amorphous In-Ga oxide (In:Ga = 1:5), O atom (neighbours Ga at 1.85 Å (which has 5 O), Ga at 1.88 Å (5 O), Ga at 1.94 Å (4 O); 2.62 Å from the defect) at an O vacancy (charge 0; the missing O was bonded to 3 Ga; nearest metals Ga at 1.5 Å, Ga at 1.6 Å, Ga at 2.1 Å, Ga at 3.3 Å and Ga at 3.4 Å), 1 eV broadening, energy scale calibrated to ZnO's measured peak by r²SCAN with half a core hole (remark: such values missed their lab check; a learned potential made the glass) -> leading-edge position of the O K-edge XAS at σ_abs = 0.25 Mb 532.15 eV, O K-edge XAS centroid (528–548 eV) 539.41 eV, location of the 1st of 3 maxima in the O K-edge absorption cross-section 535.9 eV, O K-edge absorption peak energy (2nd of 3 peaks) 540.0 eV, energy of the 3rd of 3 absorption maxima at the oxygen K edge 545.0 eV
amorphous InGaZnO4 of low density (4.75 g/cm³), O atom (neighbours Ga at 1.85 Å (which has 4 O), In at 2.02 Å (5 O), Zn at 2.07 Å (4 O)), defect-free, quenched sample 7, 1 eV broadening, energy scale calibrated to ZnO's measured peak by LAK with a full core hole on r²SCAN geometries (remark: such values missed their lab check; a learned potential made the glass) -> leading-edge position of the O K-edge XAS at σ_abs = 0.25 Mb 531.18 eV, O K-edge XAS centroid (528–548 eV) 538.24 eV, location of the 1st of 2 maxima in the O K-edge absorption cross-section 535.5 eV, O K-edge absorption peak energy (2nd of 2 peaks) 539.3 eV